First-principles data

Compound  Case  Theory  Remark  O–O bond length in the adsorbate [Å]
O2 adsorbed on Ru(0001) precovered with 1.3 dmpd per nm²  1.59 nm² cell, dmpd: 2,4-dimethylpentadienyl  rev-vdW-DF2  an adsorbed state may be short-lived; only a state on top of the layer, and a chemisorbed one may have been missed  1.25